| compound | symmetry | method | remark | HSE06 electron effective mass along the heaviest direction [m0] |
|---|---|---|---|---|
| tetragonal Ba3Lu2O6 | I4/mmm, No. 139 | HSE06 hybrid DFT | or more | 50 |